Calculated properties

orthorhombic LiSc2HfO2N2 (#47) by DFT-r2SCAN → E_form -2.59 eV atom⁻¹